We ran GGA-PBEsol on VMoPtNi [Pmmm] (remark: without LO-TO splitting) and found that its maximum zone-center phonon frequency (no LO-TO splitting) is 255 1/cm.
We ran HSE on chalcopyrite AgGaSe2 (at 6 GPa) and found that its unit-cell parameter a is 5.892 Å, its unit-cell parameter c is 10.60 Å, its ρ_calc is 6.058 g/cm3, its average nearest-neighbor distance is 2.420 Å, its shortest Ag–X distance (X in the first shell) is 2.577 Å and its longest Ag–neighbour distance in the first coordination sphere is 2.577 Å. In experiments on AgGaSe2 (chalcopyrite, I-42d) at ambient pressure, a = 5.985, c = 10.9 Å (298 K) and the density is 5.84 g/cm³ (X-ray).
We ran PET-OMat-S (machine-learned potential) on LiZn2ScSe4 [I-42m] (at 1 GPa) and found that its V/N is 24 Å^3/atom.
When Ba4PBiO [I4mm] (+0.75% shear strain between [100] and [001]) is calculated with HSEsol, the calculated band gap is 1.0 eV.